Simulation summary

crystal; symmetry; system; experimental value; functional; remark; result
Sc3Cu4; No. 139; ε_biax = +0.8% in the (001) plane; -; DFT-PBEsol; -; magnetic moment per atom 0.09 Bohr magnetons per atom
FeIr3; No. 221; ε_biax = +2.25% in the (111) plane; -; BEEF-vdW; -; "electronic DOS in a window of about ±0.4 eV centered on the Fermi energy 1.109 states/eV per atom; maximum spin magnetic moment on a single atom 2.647 μ_B"
MoCoPd2; No. 123; -; -; MACE-MPA-0 (machine-learned potential); -; bulk modulus 211 GPa
C28H32ZnO9; No. 5; -; -; DFT (LDA); doubtful: it includes the strain energy of another functional's geometry; formation energy from the elements -0.42 eV atom⁻¹
Ni6SiSb; No. 123; -; -; BLYP; -; electronic DOS in a window of about ±0.2 eV centered on the Fermi energy 0.647 states/eV per atom
Cu2ZnSnS4; No. 42; -; Cu2ZnSnS4 (tetragonal, I-4): density = 4.61 g/cm³; DFT (r2SCAN); -; "density 4.605 g/cm3; average nearest-neighbor distance 2.320 Å"
Ga2B4As3Sb3; P3m1; -; -; MN15-L; doubtful; average electron effective mass 0.33 m_e
CaEu2Al6Ge6; No. 162; ε_biax = -1.5% in the (0001) plane; -; DFT (r2SCAN); -; "electronic DOS in a window of about ±0.4 eV centered on the Fermi energy 0.887 states/eV per atom; DOS spin polarization near EF 90.54 %; maximum spin magnetic moment on a single atom 6.478 μ_B"
TiS2; No. 166; -; TiS2 (C6, P-3m1): optical gap = 0.7 eV (298 K, Ti1+xS2, x near 0); r2SCAN+rVV10; -; calculated energy gap 0.16 eV
BrI; No. 63; (001) in-plane biaxial strain of -3%, no out-of-plane cell relaxation; -; optPBE-vdW; doubtful: it relaxed to a cell whose proportions differ from the given one's by over 8%; "directionally averaged hole effective mass (harmonic mean) 0.489 m_e; E(ε) − E(0) 5.342 meV per atom; average in-plane stress (tensile positive) -0.636 GPa"
C26H34N4; P-1; at 1 GPa; -; HSE06+D3; -; average electron effective mass 2.03 m_e
Pb3Zn4S7; No. 8; -; -; SG4; -; average electron effective mass 0.76 m_e
ordered W0.4Mo0.6; No. 12; -; -; DFT (r2SCAN); -; average W-site bond length (14 nearest neighbors) 2.920 Å
SrN6; Fddd; -; -; PET-OMat-S (machine-learned potential); -; volume 15.6 Å^3/atom
ScRu2Sb2; I4/mmm; -; -; OFR2; -; calculated energy gap 0.00 eV
ScTiPbN; No. 164; -; -; DFT-PBEsol; -; "electronic DOS in a window of about ±0.2 eV centered on the Fermi energy 0.452 states/eV per atom; G_VRH 74.59 GPa; aggregate Young's modulus Y (VRH) 185.8 GPa; elastic stiffness c11 244.2 GPa; elastic stiffness c12 86.45 GPa; elastic stiffness c13 54.64 GPa"
Sr2CaAl7; No. 115; -; -; DFT (r2SCAN); -; wavenumber of the lowest-lying optical phonon at the Brillouin zone centre (negative if imaginary) 59.52 cm^-1
Nb7Mo; I4/mmm; -; -; OFR2; -; calculated energy gap 0.00 eV
Sr2HgSn; No. 221; -; -; B3PW91; doubtful: it includes the strain energy of another functional's geometry; energy relative to the Fm-3m ordering 33.44 meV per atom
Ga7AlTeSe7; No. 156; under uniaxial strain of +0.5% in the [1-100] direction; -; rev-vdW-DF2; -; calculated lowest direct band-gap energy E_dir 0.460 eV
Mg2AgAlS4; No. 40; -; -; hybrid DFT (HSE06); -; "density 2.934 g/cm3; average nearest-neighbor distance 2.329 Å; unit-cell edge length a 7.906 Å; lattice constant b 7.873 Å; lattice parameter c 11.34 Å"
Sc2Ru6B; No. 225; -; -; PET-MAD-S 1.6 (machine-learned potential); -; wavenumber of the lowest-lying optical phonon at the Brillouin zone centre (negative if imaginary) 28.12 cm^-1
Hf4Se5S3; Pm; -; -; rev-vdW-DF2; doubtful: it includes the strain energy of another functional's geometry; formation energy from the elements -1.51 eV atom⁻¹
LiHg2GaTe4; No. 82; -; -; DFT-PBEsol; -; "G_VRH 13.26 GPa; aggregate Young's modulus Y (VRH) 35.31 GPa; elastic stiffness c11 46.34 GPa; elastic stiffness c12 30.08 GPa; elastic stiffness c13 28.73 GPa"